Simulation summary

Formula	Space group	Functional	Result
Tl$_2$CdSiS$_4$	I$\bar{4}$2m	HSE06	computed VBM–CBM gap 1.67 eV
indium vanadate (InVO$_4$)	P$\bar{1}$	r2SCAN	magnetization M 0.00 Bohr magnetons per atom